C₇H₇BrN₂O (P1̄, No. 2) was studied in rVV10, where its compression modulus equals 15 GPa.
Within DFT-r2SCAN, Br2 Li1 O4 Sb3 (Amm2, No. 38) is found to have a vt (polycrystal) of 2.248 km/s and a θD from elastic constants of 286.3 K.
Ga1 In1 N4 Sn1 Zn1 (Pm, No. 6) was studied in CAM-B3LYP, where its calculated bandgap equals 3.50 eV.
Al2CS (I-42d) was studied in SevenNet-l3i5 (machine-learned potential), where its enthalpy of formation equals -0.57 eV per atom.